First-principles data

Within r2SCAN meta-GGA, iron diboride (space group P63/mmc, no. 194) is found to have an interband imaginary permittivity ε″ at 3 eV of 19 and an interband imaginary permittivity ε″ at 5 eV of 8.8.
Within r2SCAN+rVV10, SrAgSb2 (space group P4/nmm, no. 129) is found to have an interband imaginary permittivity ε″ at 0.5 eV of 80, an interband imaginary permittivity ε″ at 0.75 eV of 32, an interband imaginary permittivity ε″ at 1 eV of 14, an interband imaginary permittivity ε″ at 1.25 eV of 7.1, an interband imaginary permittivity ε″ at 1.5 eV of 4.3 and an interband imaginary permittivity ε″ at 2 eV of 2.4.